AgNiIn3 (P3m1) was studied in DFT (r2SCAN), where its bulk resistivity × MFP, c direction equals 21.88 10⁻¹⁶ Ω m².
SrZn2 (No. 129) (using the SrAl2 cell parameters) was studied in DFT (r2SCAN) (remark: doubtful: two programs disagree under PBEsol), where its bulk resistivity × MFP, c direction equals 37.06 10⁻¹⁶ Ω m².
Sc4HfCu (No. 123) (using the Sc4HfAg cell parameters) was studied in DFT (r2SCAN), where its bulk resistivity × MFP, c direction equals 30.02 10⁻¹⁶ Ω m².
Within DFT (r2SCAN), LuCo2BGe (No. 107) is found to have a bulk resistivity × MFP, c direction of 7.190 10⁻¹⁶ Ω m².
Within DFT (r2SCAN), MgYPt2Al2 (P-3m1) is found to have a bulk resistivity × MFP, c direction of 11.54 10⁻¹⁶ Ω m².
Pd3Ag (I4/mmm) was studied in DFT (r2SCAN), where its bulk resistivity × MFP, c direction equals 10.53 10⁻¹⁶ Ω m².
TiHf2CN2 (I4mm) (on the lattice of TiNb2CN2) was studied in DFT (PBEsol), where its bulk resistivity × MFP, c direction equals 12.38 10⁻¹⁶ Ω m².
LaRu2Si2B (No. 123) (using the LaRu2Al2B cell parameters) was studied in DFT (PBEsol), where its bulk resistivity × MFP, c direction equals 12.56 10⁻¹⁶ Ω m².
Within DFT (PBEsol), Y3InN (No. 221) (under biaxial strain of +2.25% in the (001) plane) is found to have a bulk resistivity × MFP, c direction of 24.58 10⁻¹⁶ Ω m², an elastic strain energy of 13.85 meV per atom and a mean in-plane normal stress in the tension-positive convention of 4.332 GPa.
Within DFT (PBEsol), Zr2TiAu (No. 123) (using the Zr2TiCu cell parameters) is found to have a bulk resistivity × MFP, c direction of 28.61 10⁻¹⁶ Ω m².
Within DFT (r2SCAN), W2CuCS2 (No. 156) (using the Nb2CuCS2 cell parameters) is found to have a bulk resistivity × MFP, c direction of 80.86 10⁻¹⁶ Ω m².
TiPd (No. 129) was studied in DFT (r2SCAN), where its bulk resistivity × MFP, c direction equals 19.61 10⁻¹⁶ Ω m².